First-principles data

Calculations on the gas-phase electron-impact dissociative ionization NbO + e⁻ → O⁺ + Nb + 2e⁻ with B2GP-PLYP-D3(BJ)//ωB97X-D3(BJ) (remark: not checked against measurements) yield a thermodynamic threshold (T = 0 K) of 21.45 eV.
With r2SCAN on r2SCAN+rVV10 geometries, we obtain for a surface Mo atom (bonded to 10 Mo, and to Cl of the adsorbate; level with the adsorbate-free surface's top heavy atom; one of 4 alike) beside intact adsorbed HfCp2Cl2 on clean Mo(110) surface (surface coverage 0.89 nm⁻²) (remark: at best metastable, as a reacted form is lower) a net Bader charge of the molybdenum atom in the ground state of 0.01 e and a Bader charge on Mo in the core-hole state, including the charge of the hole of -0.41 e.
With r2SCAN+rVV10, we obtain for atomic N adsorbed on fluorinated α-Al2O3(0001), with 15.3 bridging F per nm² (coverage of 0.73 nm⁻²) (remark: not checked against measurements) an E$_{ad}$ (negative values indicate attraction to the surface) of -0.07 eV and an adsorption energy relative to ½ N$_{2}$ of 4.73 eV.
With rev-vdW-DF2//r2SCAN+rVV10, we obtain for the reaction O-H* + GeH4 → O-GeH3* + H2 on amorphous SiO2 with 4.1 OH per nm² (1.45 nm² cell) (remark: not checked against measurements; one patch of a glass that a learned potential made; the slab has a lower form) a reaction energy to the adsorbed products, relative to the separated reactants of -0.24 eV, a reaction energy from the separated reactants to the separated products of -0.19 eV and a desorption energy of the gaseous by-product of 0.05 eV.
Calculations on the gas-phase ion-pair formation e⁻ + MoO2(OMe)2 → MoO2(OMe)⁻ + OCH3⁺ (rearranged) + e⁻ with B2GP-PLYP-D3(BJ)//ωB97X-D3(BJ) (remark: not checked against measurements) yield a thermodynamic threshold (T = 0 K) of 9.76 eV.
Calculations on the reaction N-H* + HfCl4 → N-HfCl3* + HCl at a full inhibitor layer of 1,2-ethanedithiol (bound by ethanedithiol + NH2* → C2H5S2* + NH3; 3.4 per nm²) on amorphous Si$_{3}$N$_{4}$ surface with 4.3 NH$_{2}$ nm⁻² and 4.3 NH nm⁻² (in-plane cell area 1.16 nm², pressure of the gas 10 Pa) with transition-state theory on ωB97M-V//r2SCAN+rVV10 (remark: not checked against measurements; from a constrained structure, not a true saddle; its edge-sharing tetrahedra may be unusually reactive; one patch of a glass that a learned potential made; the reference layer relaxed to a lower form; the slab has a lower form; with estimated vibrations) yield a log10 of the rate constant from the adsorbed state in s⁻¹ at 250 °C of -7.6.
Calculations on the gas-phase reaction SiMe2(NMe2)2 + H2O → SiMe(NMe2)2(OH) + CH4 with transition-state theory on ωB97M(2)//PBE0-D3(BJ) (remark: not checked against measurements; the barrier from the reactants' complex may be much higher) yield a log10(k′/s⁻¹), with k′ the pseudo-first-order rate constant at 100 Pa co-reactant and 200 °C of -20.1, a log10(k′/s⁻¹), with k′ the pseudo-first-order rate constant at 100 Pa co-reactant and 300 °C of -16.3 and a log10(k′/s⁻¹), with k′ the pseudo-first-order rate constant at 100 Pa co-reactant and 400 °C of -13.6.
Calculations on a pair of neutral Cu and Re atoms in vacuum (lowest-energy state found, zero impact parameter, as a function of c.m. collision energy) with scalar-relativistic ωB97M-V (remark: not checked against measurements) yield a minimum interatomic separation R$_{min}$ in a collision at 300 eV of 0.863 Å, a minimum interatomic separation R$_{min}$ in a collision at 1000 eV of 0.652 Å and a minimum interatomic separation R$_{min}$ in a collision at 3000 eV of 0.4779 Å.
Calculations on the aqueous cleavage of the Si-H bond of Si(SiH3)(CH3)(OH)-H (a cluster model of silicon with carbon) by F⁻ (3 added explicit waters, c(etchant) = 1 mol/L, along the associative path) with DLPNO-CCSD(T)/CBS//B3LYP-D4 plus ωB97M-V/SMD solvation (remark: this method missed its lab check; in ωB97M-V/SMD it lies below a neighboring minimum, so is no barrier from that side) yield a Gibbs free energy of the first transition state (Si-F bond formation) relative to the separated reactants at 25 °C of 48.8 kJ/mol and a G$_{rel}$ of the 3rd TS (H transfer, T = 25 °C, zero at separated reactants) of 72.8 kJ/mol.
With RPBE//r2SCAN+rVV10, we obtain for the etch step *In + *OH + HF(g) + NH3(g) → *In-F + H2O(g) + NH3(g) (HF turning OH into H2O, with NH3 as the proton's relay, with its F going to In) on amorphous InGaZnO$_{4}$ with an OH coverage of 6.9 nm⁻² (1.16 nm² supercell) (remark: not checked against measurements; one patch of a glass that a learned potential made; the surface is metastable, as it has a lower form) an E$_{ads}$ of both molecules together before reaction (negative if bound) of -0.90 eV, an E$_{rxn}$ at the best site found, isolated reactants to isolated products of -0.70 eV and a ΔE$_{rxn}$ (separated reactants → adsorbed products, before desorption) of -0.84 eV.
With LDA on r2SCAN+rVV10 geometries, we obtain for a T-phase (P42/nmc) HfO$_{2}$ (100) film with 8 layers of metal ions and vacuum on both sides (Miller indices referred to a 3.6 × 3.6 × 5.2 Å cell, 1 NH$_{3}$ adsorbed per 37 Å² surface cell on each side) (remark: not checked against measurements; it may have no barrier to the lower form; sensitive to the arrangement of H; only metastable) an abs. face-to-face vacuum-level offset of 0.00 eV.
With BEEF-vdW on rescaled rev-vdW-DF2 geometries, we obtain for As-doped stepped Ru(10-15) (one dopant atom on the Ru site 3.9 Å below the surface) (remark: the same calculation in rev-vdW-DF2 missed its lab check on pure metals) a formation energy of substitutional As at the Ru site relative to AsH$_{3}$(g) − 3/2 H$_{2}$(g) and Ru(s) of 0.04 eV.